Simulation summary

* gas-phase negative ion formation via e⁻ + SiFClBr → SiClBr⁻ + F: PBE0-D3(BJ)//ωB97X-D3(BJ) (remark: not checked against measurements) thermochemical threshold energy at 0 K 3.20 eV
* rhombohedral lanthanum aluminate (space group R-3c), N in an interstitial position, lowest-energy state along the hop path: DFT-PBEsol (remark: rough, as the host's stress is far from linear; a rival form or path lies close; not checked against measurements) lowest principal value of the elastic dipole (positive if it expands the crystal) (charge -1, Fermi level at the valence band top) 7.6 eV, middle principal value of the elastic dipole (positive if it expands the crystal) (charge -1, Fermi level at the valence band top) 17.3 eV, highest principal value of the elastic dipole (positive if it expands the crystal) (charge -1, Fermi level at the valence band top) 30.4 eV